First-principles data

formula, space group, theory, relative energy vs. R-3m ordering [meV per atom]
CaGeTe2, Imma, GGA-PBEsol, -4.880